According to OFR2, LaBiAl2O6 in I4mm (remark: doubtful: the cell and its end members may not have kept one structure) has a formation energy referenced to the P4mm phases of BiAlO3 and LaAlO3 of 7.951 meV per atom.